crystal & case & functional & remark & vertical ionisation energy (VIE) [eV] & adiabatic IE [eV] \\
\hline
gaseous Sb(NHMe)3 & name: tris(methylamido)antimony & CCSD(T)//ωB97X-D3(BJ) & not checked against measurements & 8.14 & 7.63 \\